Relaxed structures from a DFT study of a free-standing (001) film of 6 cation layers cut from antipolar orthorhombic (Pbca) ZrO2; indexed on a 10.1 × 5.3 × 5.1 Å cell, bare, doped with 1 Ti for Zr per 53 Å² cell

They can include metastable forms, forms that only their symmetry keeps from distorting, and reference structures, such as a clean host or a free molecule. Many lattices were held, and may come from another functional. Learned potentials proposed many of the starting structures, and made any amorphous part.

A film (48 O, 1 Ti and 23 Zr atoms), relaxed in r2SCAN+rVV10:
72
Lattice="5.2627 0 0 0 10.0684 0 0 0 29" pbc="T T F"
O 1.58 5.048 6.989
O 4.21 10.064 6.992
O 1.847 1.938 7.691
O 4.479 3.104 7.693
Zr 5.254 1.339 8.141
Zr 2.623 3.704 8.139
Zr 0.412 6.073 8.217
Zr 3.043 9.04 8.22
O 1.97 7.222 8.748
O 4.6 7.89 8.749
O 3.972 5.26 9.279
O 1.341 9.851 9.284
O 3.892 0.266 9.508
O 1.26 4.777 9.503
O 0.561 2.093 10.184
O 3.192 2.949 10.185
Zr 2.375 1.175 10.713
Zr 5.008 3.866 10.709
Zr 2.517 6.215 10.654
Zr 5.147 8.896 10.657
O 0.69 7.136 11.274
O 3.322 7.973 11.278
O 3.903 5.282 11.932
O 1.27 9.825 11.94
O 4.012 0.226 11.971
O 1.381 4.815 11.962
O 1.961 2.087 12.655
O 4.595 2.951 12.657
Zr 2.784 3.871 13.242
Zr 0.206 6.196 13.206
Zr 2.841 8.917 13.214
Zr 0.155 1.168 13.25
O 1.995 7.147 13.82
O 4.625 7.962 13.832
O 3.884 0.228 14.524
O 1.25 4.815 14.508
O 3.997 5.262 14.473
O 1.368 9.843 14.49
O 0.624 2.107 15.173
O 3.247 2.931 15.173
Zr 2.468 6.207 15.744
Zr 2.407 1.156 15.795
Zr 5.038 3.88 15.776
Zr 5.097 8.908 15.765
O 0.673 7.133 16.36
O 3.296 7.981 16.365
O 3.872 5.265 17.014
O 1.236 9.846 17.043
O 3.975 0.244 17.08
O 1.346 4.798 17.052
O 1.922 2.096 17.721
O 4.554 2.933 17.689
Zr 2.731 3.861 18.315
Zr 0.256 6.204 18.293
Zr 2.887 8.899 18.313
Zr 0.093 1.187 18.353
O 4.714 7.978 18.84
O 2.088 7.114 18.866
O 3.997 5.261 19.449
O 1.373 9.839 19.501
O 1.239 4.807 19.725
O 3.909 0.216 19.752
O 0.634 2.244 20.233
O 3.318 2.888 20.188
Ti 4.81 3.973 20.588
Zr 2.206 1.111 20.769
Zr 2.694 6.314 20.857
Zr 0.069 8.738 20.886
O 0.923 7.037 21.364
O 3.526 8.006 21.353
O 4.018 4.868 21.883
O 1.113 0.044 22.011

A film (48 O, 1 Ti and 23 Zr atoms), relaxed in r2SCAN+rVV10:
72
Lattice="5.2627 0 0 0 10.0684 0 0 0 29.2" pbc="T T F"
O 4.209 0.055 6.994
O 1.582 5.114 7.002
O 1.846 2.005 7.697
O 4.479 3.167 7.697
Zr 5.254 1.399 8.144
Zr 2.624 3.768 8.148
Zr 0.413 6.133 8.232
Zr 3.043 9.097 8.222
O 4.604 7.948 8.747
O 1.97 7.281 8.765
O 3.976 5.321 9.299
O 1.341 9.913 9.277
O 3.892 0.324 9.504
O 1.263 4.834 9.518
O 0.562 2.152 10.192
O 3.195 3.01 10.191
Zr 2.381 1.234 10.711
Zr 5.01 3.926 10.72
Zr 2.514 6.268 10.671
Zr 5.153 8.948 10.654
O 0.691 7.189 11.288
O 3.32 8.031 11.27
O 1.276 9.884 11.926
O 4.017 0.278 11.955
O 1.382 4.868 11.982
O 3.903 5.341 11.961
O 1.972 2.144 12.668
O 4.601 3.01 12.658
Zr 0.154 1.219 13.233
Zr 0.215 6.232 13.233
Zr 2.834 8.955 13.201
Zr 2.797 3.929 13.261
O 1.995 7.188 13.841
O 4.632 8.012 13.801
O 3.889 0.268 14.485
O 1.263 4.849 14.535
O 4.008 5.321 14.535
O 1.365 9.896 14.459
O 0.621 2.157 15.182
O 3.274 2.984 15.167
Zr 2.433 1.215 15.739
Zr 5.109 8.916 15.719
Zr 5.06 3.924 15.819
Zr 2.446 6.231 15.798
O 0.633 7.143 16.345
O 3.285 8.023 16.321
O 4.004 0.282 17.011
O 1.27 9.877 16.986
O 1.345 4.832 17.097
O 3.858 5.305 17.132
O 1.987 2.142 17.656
O 4.585 2.983 17.732
Zr 2.892 9 18.235
Zr 0.171 1.209 18.254
Zr 0.161 6.197 18.339
Zr 2.753 3.873 18.431
O 2.049 7.185 18.76
O 4.664 8.023 18.789
O 1.39 9.856 19.466
O 3.929 0.298 19.663
O 1.289 4.883 19.681
O 3.999 5.315 19.714
O 0.736 2.212 20.044
O 3.298 2.906 20.312
Ti 5.044 3.812 20.607
Zr 2.51 6.559 20.634
Zr 2.25 1.125 20.773
Zr 5.211 8.9 20.818
O 0.724 7.124 21.19
O 3.343 8.226 21.261
O 0.985 0.143 21.956
O 5.238 4.073 22.206

A film (48 O, 1 Ti and 23 Zr atoms), relaxed in r2SCAN+rVV10:
72
Lattice="5.2627 0 0 0 10.0684 0 0 0 29" pbc="T T F"
O 1.595 5.047 7.01
O 4.226 10.065 7.006
O 1.864 1.939 7.712
O 4.496 3.105 7.712
Zr 0.007 1.338 8.157
Zr 2.639 3.705 8.158
Zr 0.429 6.073 8.238
Zr 3.059 9.039 8.234
O 1.988 7.222 8.766
O 4.619 7.89 8.76
O 3.991 5.261 9.301
O 1.358 9.852 9.295
O 3.909 0.266 9.519
O 1.278 4.777 9.525
O 0.578 2.092 10.205
O 3.21 2.951 10.204
Zr 2.395 1.175 10.726
Zr 5.025 3.867 10.729
Zr 2.536 6.213 10.674
Zr 5.168 8.893 10.669
O 0.709 7.133 11.289
O 3.339 7.976 11.284
O 1.292 9.827 11.947
O 4.034 0.227 11.974
O 1.401 4.813 11.987
O 3.922 5.284 11.957
O 1.985 2.089 12.678
O 4.614 2.955 12.675
Zr 0.232 6.193 13.23
Zr 2.86 8.911 13.219
Zr 0.172 1.169 13.255
Zr 2.807 3.874 13.267
O 2.022 7.14 13.834
O 4.656 7.97 13.82
O 3.903 0.231 14.515
O 1.277 4.811 14.541
O 4.024 5.265 14.505
O 1.388 9.849 14.488
O 0.639 2.11 15.197
O 3.276 2.937 15.201
Zr 5.124 8.904 15.749
Zr 2.432 1.163 15.789
Zr 5.065 3.883 15.813
Zr 2.489 6.197 15.779
O 3.313 7.991 16.327
O 0.677 7.118 16.352
O 4.007 0.249 17.047
O 1.266 9.85 17.029
O 1.363 4.785 17.096
O 3.89 5.255 17.053
O 1.949 2.095 17.739
O 4.576 2.939 17.764
Zr 0.117 1.164 18.346
Zr 0.273 6.23 18.311
Zr 2.901 8.905 18.271
Zr 2.744 3.851 18.37
O 2.135 7.095 18.767
O 4.727 8.003 18.809
O 4.019 5.29 19.499
O 1.355 9.758 19.485
O 3.901 0.235 19.678
O 1.302 4.843 19.783
O 0.687 2.159 20.266
O 3.286 2.828 20.295
Zr 2.204 0.957 20.778
Zr 4.849 3.977 20.783
Zr 2.712 6.44 20.82
Ti 0.015 8.75 20.782
O 0.863 7.204 21.173
O 3.571 8.188 21.267
O 0.894 9.961 21.902
O 3.744 5.1 21.994

A film (48 O, 1 Ti and 23 Zr atoms), relaxed in r2SCAN+rVV10:
72
Lattice="5.2627 0 0 0 10.0684 0 0 0 29" pbc="T T F"
O 1.548 5.046 7.016
O 4.177 10.059 7.017
O 1.812 1.935 7.715
O 4.444 3.101 7.711
Zr 5.219 1.336 8.163
Zr 2.59 3.701 8.163
Zr 0.379 6.068 8.244
Zr 3.009 9.035 8.245
O 1.936 7.218 8.778
O 4.568 7.885 8.774
O 3.941 5.256 9.307
O 1.308 9.848 9.304
O 3.859 0.261 9.532
O 1.228 4.773 9.531
O 0.528 2.09 10.205
O 3.162 2.945 10.206
Zr 2.341 1.173 10.731
Zr 4.976 3.864 10.737
Zr 2.483 6.209 10.684
Zr 5.113 8.892 10.68
O 0.658 7.136 11.308
O 3.291 7.97 11.302
O 3.982 0.221 12
O 1.35 4.812 11.991
O 3.871 5.278 11.961
O 1.239 9.823 11.957
O 1.933 2.083 12.67
O 4.566 2.947 12.681
Zr 0.175 6.197 13.237
Zr 2.807 8.92 13.234
Zr 0.133 1.164 13.274
Zr 2.756 3.862 13.271
O 1.967 7.148 13.848
O 4.575 7.951 13.873
O 1.229 4.818 14.532
O 3.969 5.258 14.499
O 1.341 9.833 14.504
O 3.862 0.225 14.563
O 0.608 2.108 15.179
O 3.23 2.925 15.201
Zr 2.383 1.136 15.836
Zr 5.026 3.866 15.79
Zr 2.454 6.212 15.759
Zr 5.05 8.922 15.8
O 0.624 7.123 16.343
O 3.231 8.006 16.452
O 3.875 5.27 17.038
O 1.146 9.887 17.024
O 1.355 4.817 17.06
O 3.88 0.205 17.161
O 1.924 2.125 17.718
O 4.578 2.925 17.707
Zr 2.759 3.856 18.325
Zr 0.275 6.222 18.267
Ti 2.977 8.807 18.285
Zr 0.11 1.154 18.356
O 2.073 7.255 18.771
O 4.621 8.007 18.78
O 1.516 9.776 19.416
O 4.037 5.326 19.478
O 1.335 4.846 19.677
O 4.034 0.194 19.774
O 0.718 2.181 20.234
O 3.348 2.854 20.203
Zr 2.305 1.014 20.714
Zr 4.91 3.997 20.736
Zr 0.083 8.756 20.835
Zr 2.73 6.389 20.864
O 0.859 6.972 21.239
O 3.533 8.1 21.385
O 3.75 5.009 21.984
O 1.146 10.066 21.958

A film (48 O, 1 Ti and 23 Zr atoms), relaxed in r2SCAN+rVV10:
72
Lattice="5.2627 0 0 0 10.0684 0 0 0 29" pbc="T T F"
O 4.224 0.017 6.998
O 1.591 5.074 6.994
O 1.86 1.963 7.698
O 4.492 3.125 7.703
Zr 0.005 1.359 8.147
Zr 2.634 3.73 8.143
Zr 0.424 6.1 8.223
Zr 3.057 9.063 8.228
O 1.986 7.247 8.75
O 4.617 7.915 8.755
O 3.986 5.285 9.282
O 1.357 9.875 9.292
O 3.907 0.291 9.514
O 1.274 4.802 9.506
O 0.576 2.115 10.193
O 3.205 2.976 10.194
Zr 2.392 1.198 10.719
Zr 5.022 3.889 10.711
Zr 2.533 6.243 10.656
Zr 5.166 8.921 10.666
O 0.704 7.159 11.27
O 3.337 8.002 11.28
O 3.92 5.309 11.935
O 1.291 9.852 11.948
O 4.032 0.254 11.976
O 1.397 4.843 11.961
O 1.981 2.116 12.666
O 4.615 2.979 12.665
Zr 2.798 3.908 13.239
Zr 0.22 6.219 13.21
Zr 2.866 8.942 13.223
Zr 0.176 1.195 13.255
O 2.02 7.161 13.805
O 4.663 8.004 13.813
O 3.916 0.264 14.521
O 1.257 4.833 14.505
O 4.009 5.289 14.481
O 1.399 9.876 14.497
O 0.648 2.131 15.206
O 3.275 2.958 15.169
Zr 2.474 6.254 15.743
Zr 2.462 1.188 15.795
Zr 5.044 3.89 15.778
Zr 5.131 8.927 15.764
O 0.646 7.118 16.324
O 3.277 8.053 16.259
O 1.397 4.785 17.011
O 3.874 5.26 17.019
O 1.276 9.942 17.039
O 4.006 0.265 17.071
O 1.967 2.282 17.753
O 4.481 2.948 17.793
Ti 2.701 3.956 18.146
Zr 2.882 8.894 18.25
Zr 0.282 6.125 18.332
Zr 0.147 1.226 18.375
O 2.137 7.024 18.635
O 4.688 7.913 18.704
O 3.985 5.01 19.433
O 1.45 4.605 19.544
O 1.358 9.72 19.467
O 3.923 0.177 19.673
O 0.734 2.083 20.261
Zr 2.655 6.253 20.68
Zr 5.215 8.644 20.74
Zr 2.213 0.868 20.897
Zr 4.789 3.838 20.864
O 0.684 6.754 20.88
O 3.423 2.503 21.122
O 3.322 8.075 21.151
O 3.701 5.096 21.953
O 0.961 9.853 22.006

A film (48 O, 1 Ti and 23 Zr atoms), relaxed in r2SCAN+rVV10:
72
Lattice="5.2627 0 0 0 10.0684 0 0 0 29" pbc="T T F"
O 1.574 5.05 7.013
O 4.206 10.067 7.015
O 1.843 1.94 7.715
O 4.475 3.107 7.722
Zr 5.251 1.34 8.165
Zr 2.617 3.707 8.163
Zr 0.407 6.077 8.24
Zr 3.038 9.044 8.243
O 1.965 7.226 8.77
O 4.596 7.893 8.771
O 3.966 5.264 9.301
O 1.336 9.854 9.307
O 3.886 0.27 9.53
O 1.255 4.781 9.526
O 0.556 2.094 10.209
O 3.183 2.954 10.212
Zr 2.371 1.177 10.737
Zr 5.003 3.87 10.729
Zr 2.511 6.217 10.677
Zr 5.141 8.898 10.68
O 0.683 7.137 11.294
O 3.314 7.979 11.296
O 4.005 0.228 11.992
O 1.375 4.817 11.985
O 3.899 5.286 11.953
O 1.264 9.829 11.961
O 1.956 2.088 12.685
O 4.591 2.953 12.672
Zr 0.206 6.2 13.231
Zr 2.833 8.91 13.234
Zr 0.145 1.171 13.268
Zr 2.784 3.876 13.258
O 1.999 7.137 13.828
O 4.631 7.975 13.84
O 3.878 0.229 14.539
O 1.247 4.811 14.536
O 3.995 5.264 14.494
O 1.363 9.847 14.507
O 0.611 2.108 15.212
O 3.258 2.927 15.171
Zr 2.408 1.173 15.792
Zr 5.03 3.886 15.806
Zr 2.468 6.186 15.775
Zr 5.092 8.907 15.777
O 0.645 7.104 16.337
O 3.27 8.001 16.338
O 3.867 5.236 17.026
O 1.218 9.915 17.048
O 3.946 0.274 17.084
O 1.402 4.76 17.087
O 1.893 2.24 17.755
O 4.467 2.969 17.759
Ti 2.716 3.819 18.299
Zr 0.243 6.164 18.281
Zr 2.865 8.882 18.291
Zr 0.059 1.206 18.362
O 2.04 7.12 18.79
O 4.687 7.974 18.775
O 3.934 5.272 19.418
O 1.336 9.813 19.473
O 1.278 4.738 19.631
O 3.889 0.201 19.727
O 3.187 2.848 20.096
O 0.568 2.13 20.283
Zr 4.782 3.947 20.661
Zr 2.175 1.013 20.77
Zr 2.608 6.296 20.801
Zr 5.244 8.683 20.822
O 0.733 6.893 21.214
O 3.391 8.064 21.258
O 3.645 4.941 21.938
O 1.044 10.014 21.987

A film (48 O, 1 Ti and 23 Zr atoms), relaxed in r2SCAN+rVV10:
72
Lattice="5.2627 0 0 0 10.0684 0 0 0 29.1" pbc="T T F"
O 1.608 4.961 7.013
O 4.235 9.977 7.001
O 1.871 1.853 7.716
O 4.507 3.018 7.718
Zr 0.014 1.247 8.157
Zr 2.648 3.616 8.162
Zr 0.436 5.979 8.242
Zr 3.067 8.944 8.224
O 4.629 7.796 8.744
O 1.993 7.128 8.777
O 3.998 5.169 9.312
O 1.367 9.76 9.282
O 3.916 0.168 9.51
O 1.286 4.68 9.529
O 0.586 1.994 10.219
O 3.216 2.857 10.208
Zr 2.411 1.078 10.722
Zr 5.031 3.774 10.736
Zr 2.535 6.109 10.686
Zr 5.186 8.794 10.655
O 0.714 7.036 11.294
O 3.353 7.875 11.273
O 1.308 9.73 11.931
O 4.052 0.123 11.956
O 1.397 4.707 11.995
O 3.926 5.188 11.971
O 2.009 1.977 12.701
O 4.619 2.855 12.674
Zr 0.182 1.075 13.228
Zr 2.879 8.773 13.198
Zr 2.807 3.789 13.281
Zr 0.235 6.096 13.254
O 2.054 7.008 13.794
O 4.669 7.873 13.83
O 3.932 0.123 14.471
O 4.023 5.158 14.526
O 1.389 9.72 14.465
O 1.282 4.72 14.561
O 0.672 2.036 15.211
O 3.278 2.825 15.183
Zr 2.47 1.015 15.644
Zr 5.062 3.79 15.84
Zr 2.498 6.135 15.79
Zr 5.098 8.826 15.815
O 0.651 7.021 16.251
O 3.246 7.988 16.262
O 3.957 0.243 17.008
O 1.242 10.031 17.025
O 1.37 4.685 17.133
O 3.916 5.194 17.069
O 4.406 2.733 17.704
Ti 0.003 1.1 18.23
Zr 0.238 6.235 18.265
Zr 2.887 8.98 18.383
Zr 2.808 3.932 18.546
O 4.785 8.126 18.538
O 2.062 7.162 18.637
O 1.512 2.285 18.769
O 1.341 9.999 19.44
O 4.092 0.527 19.541
O 3.985 5.448 19.528
O 1.286 4.982 19.773
O 3.477 3.062 20.412
Zr 1.977 1.534 20.737
O 3.279 8.419 20.692
Zr 0.026 8.971 20.711
Zr 2.541 6.55 20.772
Zr 4.879 4.353 21.099
O 0.667 7.143 21.216
O 0.878 2.898 21.594
O 0.933 0.192 21.877
O 3.563 5.462 22.099

A film (48 O, 1 Ti and 23 Zr atoms), relaxed in r2SCAN+rVV10:
72
Lattice="5.2627 0 0 0 10.0684 0 0 0 29.1" pbc="T T F"
O 1.649 5.036 7.004
O 4.276 10.053 7.003
O 1.914 1.929 7.715
O 4.547 3.093 7.703
Zr 0.057 1.327 8.154
Zr 2.693 3.695 8.154
Zr 0.48 6.059 8.233
Zr 3.111 9.025 8.23
O 2.039 7.207 8.761
O 4.671 7.877 8.753
O 4.042 5.247 9.298
O 1.408 9.839 9.291
O 3.96 0.253 9.516
O 1.327 4.761 9.517
O 0.625 2.078 10.207
O 3.263 2.938 10.203
Zr 2.446 1.164 10.719
Zr 5.079 3.857 10.732
Zr 2.582 6.2 10.671
Zr 5.215 8.882 10.662
O 0.749 7.119 11.279
O 3.385 7.965 11.273
O 1.341 9.81 11.944
O 4.079 0.212 11.975
O 1.447 4.799 11.972
O 3.968 5.268 11.953
O 2.04 2.071 12.668
O 4.664 2.938 12.695
Zr 0.232 1.143 13.248
Zr 0.27 6.2 13.223
Zr 2.907 8.901 13.216
Zr 2.847 3.862 13.258
O 2.086 7.116 13.791
O 4.69 7.966 13.823
O 3.954 0.224 14.531
O 1.33 4.803 14.499
O 4.074 5.246 14.496
O 1.431 9.81 14.505
O 0.692 2.079 15.153
O 3.286 2.945 15.252
Zr 5.157 3.847 15.738
Zr 2.542 6.231 15.747
Zr 2.477 1.096 15.806
Zr 5.125 8.914 15.802
O 0.716 7.108 16.234
O 3.346 7.967 16.367
O 1.442 4.763 17.047
O 3.961 5.244 17.048
O 3.996 0.212 17.111
O 1.288 9.842 17.081
O 4.579 2.892 17.621
O 1.972 2.131 17.672
Ti 2.874 3.72 17.848
Zr 0.211 6.249 18.185
Zr 0.142 1.164 18.403
Zr 2.876 8.92 18.466
O 2.089 7.002 18.709
O 4.745 8.014 18.775
O 3.018 4.261 19.534
O 1.286 9.823 19.579
O 3.847 0.414 19.693
O 0.461 5.245 19.902
O 0.658 2.323 20.181
Zr 2.226 6.395 20.763
O 3.171 8.226 20.818
Zr 4.401 3.864 20.938
Zr 5.105 8.87 20.896
Zr 2.057 1.127 21.019
O 0.717 7.287 21.614
O 3.384 2.396 21.769
O 3.498 5.334 21.87
O 0.765 0.142 22.097

A film (48 O, 1 Ti and 23 Zr atoms), relaxed in r2SCAN+rVV10:
72
Lattice="5.2627 0 0 0 10.0684 0 0 0 29" pbc="T T F"
O 4.212 -0.001 7.025
O 1.58 5.054 7.028
O 1.847 1.943 7.725
O 4.479 3.107 7.733
Zr 5.256 1.341 8.176
Zr 2.622 3.708 8.177
Zr 3.043 9.043 8.25
Zr 0.413 6.076 8.258
O 1.971 7.227 8.791
O 4.599 7.892 8.783
O 3.972 5.262 9.316
O 1.342 9.853 9.313
O 3.89 0.265 9.541
O 1.26 4.777 9.54
O 0.56 2.088 10.221
O 3.188 2.95 10.225
Zr 2.375 1.173 10.748
Zr 5.009 3.864 10.746
Zr 2.52 6.216 10.695
Zr 5.15 8.899 10.688
O 0.691 7.138 11.305
O 3.344 7.963 11.336
O 4.01 0.223 12.002
O 1.38 4.815 11.993
O 3.908 5.28 11.965
O 1.276 9.819 11.97
O 1.964 2.074 12.699
O 4.592 2.947 12.691
Zr 0.2 6.22 13.231
Zr 0.148 1.148 13.287
Zr 2.78 3.867 13.267
Zr 2.853 8.923 13.265
O 2.032 7.131 13.806
O 4.671 7.997 13.915
O 1.241 4.845 14.527
O 3.986 5.277 14.494
O 1.339 9.81 14.521
O 3.901 0.214 14.559
O 0.618 2.126 15.183
O 3.237 2.939 15.197
Zr 2.469 6.254 15.731
Zr 2.389 1.139 15.781
Zr 5.031 3.889 15.779
Ti 5.077 8.892 15.754
O 0.66 7.286 16.289
O 3.381 8.037 16.295
O 3.958 0.25 17.04
O 1.337 4.866 17.034
O 3.873 5.307 17.013
O 1.149 9.834 16.978
O 1.919 2.1 17.711
O 4.554 2.972 17.714
Zr 0.079 1.18 18.299
Zr 2.718 3.883 18.307
Zr 0.225 6.243 18.271
Zr 2.877 8.923 18.252
O 2.053 7.146 18.754
O 4.663 7.993 18.828
O 3.976 5.317 19.461
O 1.349 9.83 19.451
O 3.897 0.243 19.689
O 1.261 4.841 19.68
O 0.624 2.206 20.224
O 3.255 2.885 20.212
Zr 2.193 1.068 20.735
Zr 4.83 4.017 20.74
Zr 2.634 6.396 20.827
Zr 5.251 8.764 20.842
O 0.775 6.998 21.262
O 3.403 8.154 21.307
O 1.043 0.042 21.975
O 3.669 5.049 21.973
